Crystal & Symmetry & System & Functional & Remark & Result \\
\hline
half-Heusler GePtTi & F$\bar{4}$3m & - & LDA & - & E$_{form}$ -0.9 eV/atom \\
Cu2MnSnSe2S2 & Fmm2 & 1 + 1 superlattice & RPBE & - & calculated bandgap 0.0 eV \\
Pb$_{2}$Pt$_{3}$STe & R3m & - & PBEsol & - & density of states N(E) averaged over approximately E$_{F}$ ± 0.4 eV 0.342 states/eV per atom \\
HfSeTe & - & sheet, two layers, turned 180°, Te over Te & PBE & - & density of states N(E) averaged over approximately E$_{F}$ ± 0.2 eV 0.208 states/eV per atom \\
CuMg$_{2}$O$_{4}$Zn & P$\bar{6}$m2 & (2,2) superlattice & PBEsol & - & E$_{form}$ -1.9 eV/atom \\
Sn2Ge2SSe3 & Pm & 2 + 2 superlattice & rev-vdW-DF2 & - & crystal density 5.442 g/cm³; ⟨d$_{NN}$⟩ 2.617 Å; a-axis lattice constant 4.462 Å; lattice parameter b 3.980 Å; c lattice constant 11.20 Å; β angle of the conventional unit cell 90.19 degrees \\
ordered In$_{0.5}$Ga$_{0.5}$Se & - & 2D sheet, 180°-twisted bilayer, Se-on-In stacking & PBE+D3 & doubtful & EA 4.8 eV \\
Mo$_{2}$NbW & Fm$\bar{3}$m & - & PBE & - & density of states N(E) averaged over approximately E$_{F}$ ± 0.4 eV 0.500 states/eV per atom \\
V2TaNbO8 & P-4m2 & 2 + 2 superlattice & r2SCAN & doubtful: it includes the strain energy of another functional's geometry & E$_{form}$ -2.9 eV/atom \\
AlGaN2 & P-4m2 & 2 + 2 superlattice & PET-OMAD-S (machine-learned potential) & - & average volume per atom 11 A^3/atom \\
PbSnSeS & P4/mmm & - & PBEsol & - & crystal density 6.951 g/cm³; ⟨d$_{NN}$⟩ 2.963 Å; a-axis lattice constant 4.191 Å; c lattice constant 5.943 Å; mean separation ⟨d⟩ between sulfur and its 6 closest neighbors 2.966 Å \\
CoGe$_{4}$Ni & P4/mmm & - & PBE & - & E$_{form}$ -0.2 eV/atom \\